DFT (PBEsol) run on Tl4CuSe3 in R3m finished: magnetic moment = 0.00 μB per atom
r2SCAN meta-GGA run on Ca2PdH4 in I4/mmm finished: magnetic moment = 0.00 μB per atom